Simulation summary

Within optB86b-vdW, a neutral antimony-site vacancy (VSb) (site 1 of 3) in B6P2AsSb3 (P3m1, No. 156) (48 atoms per supercell) is found to have a net spin magnetization integrated over the cell of 0.971 Bohr magnetons and a highest spin moment of any atom of 0.247 Bohr magnetons.
Within DD-RSH-CAM, a neutral Mo vacancy (site 2 of 2) in WMoS3Se (Imm2) (24-atom cell) (remark: doubtful: the moment doesn't fit the electron count, so bands are partly filled on this k-mesh) is found to have a net spin magnetization integrated over the cell of 1.5 Bohr magnetons and a highest spin moment of any atom of 0.200 Bohr magnetons.
An aluminum-for-manganese substitution (Al_Mn) in VMn2PO7 (Cm, No. 8) (site fraction 1/8) was studied in DFT-r2SCAN, where its net spin magnetization integrated over the cell equals 36 Bohr magnetons and its highest spin moment of any atom equals 4.285 Bohr magnetons.
Within TASK, a tungsten-for-chromium substitution (WCr) (site 3 of 3) in Cr5Ba5O14 (P-3m1, No. 164) (site fraction 1/5) (remark: not the ground state) is found to have a net spin magnetization integrated over the cell of 10 Bohr magnetons and a highest spin moment of any atom of 3.050 Bohr magnetons.
Within GAM, a zinc-for-copper substitution (ZnCu) in CuNi2Ru (Cm, No. 8) (site fraction 1/9) (remark: doubtful) is found to have a net spin magnetization integrated over the cell of 17.28 Bohr magnetons.
Within optPBE-vdW, a cadmium-for-copper substitution (CdCu) in MoCuO4-III (P-1, No. 2) (site fraction 1/4) (remark: not the ground state) is found to have a net spin magnetization integrated over the cell of 2.999 Bohr magnetons and a highest spin moment of any atom of 0.594 Bohr magnetons.
A zinc-for-aluminum substitution (ZnAl) in NbAlSrO5 (C2/c, No. 15) (site fraction 1/4) was studied in DFT-PBEsol, where its net spin magnetization integrated over the cell equals 1 Bohr magnetons and its highest spin moment of any atom equals 0.159 Bohr magnetons.
Within DFT-r2SCAN, a boron-for-platinum substitution (BPt) (site 1 of 3) in PtS (P42/m, No. 84) (site fraction 1/16) is found to have a net spin magnetization integrated over the cell of 1 Bohr magnetons and a highest spin moment of any atom of 0.401 Bohr magnetons.
Within r2SCAN+rVV10, a tungsten-for-cadmium substitution (WCd) in wurtzite CdSe (P63mc, No. 186) (site fraction 1/18) (remark: doubtful) is found to have a net spin magnetization integrated over the cell of 0.250 Bohr magnetons and a highest spin moment of any atom of 0.178 Bohr magnetons.
Within DFT-PBEsol, a bismuth-for-silicon substitution (BiSi) in wurtz-stannite MnCu2SiSe4 (site fraction 1/4) is found to have a net spin magnetization integrated over the cell of 19 Bohr magnetons and a highest spin moment of any atom of 4.109 Bohr magnetons.
A nitrogen-for-oxygen substitution (NO) (next to 4 Er) in Sn2Er2O7 pyrochlore (site fraction 1/28) was studied in DFT-r2SCAN, where its net spin magnetization integrated over the cell equals 25 Bohr magnetons and its highest spin moment of any atom equals 2.951 Bohr magnetons.
A zinc-for-selenium substitution (ZnSe) (site 2 of 2) in gamma-GaSe (site fraction 1/14) was studied in rev-vdW-DF2, where its net spin magnetization integrated over the cell equals 1.962 Bohr magnetons and its highest spin moment of any atom equals 0.189 Bohr magnetons.